We ran HSE06+D3 on CsGeBr₃ (P2₁2₁2₁) and found that its calculated band gap is 3.69 eV.

When Cs2NaAl2AsSe3 (Pnma) is calculated with r2SCAN+rVV10, the calculated band gap is 2.42 eV.